{"formula": "ruthenium metal", "sg": "No. 194", "case": "ordered P-for-Ru substitution (1 per 16 Ru sites), neutral Ru15P cell of symmetry Pm, in tension along [0001], other stresses relaxed", "xc": "r²SCAN", "remark": "run without spin, though a magnetic state lies lower at the highest stress; the cell distorts with no load, and only one orientation of that was followed", "interatomic distance for the most elongated Ru–Ru neighbor pair under 0% tensile strain [angstrom]": 2.757, "interatomic distance for the most elongated Ru–Ru neighbor pair under 1% tensile strain [angstrom]": 2.787, "interatomic distance for the most elongated Ru–Ru neighbor pair under 2.5% tensile strain [angstrom]": 2.832, "interatomic distance for the most elongated Ru–Ru neighbor pair under 5% tensile strain [angstrom]": 2.911, "interatomic distance for the most elongated Ru–Ru neighbor pair under 7.5% tensile strain [angstrom]": 2.995, "interatomic distance for the most elongated Ru–Ru neighbor pair under 8.8% tensile strain [angstrom]": 3.042}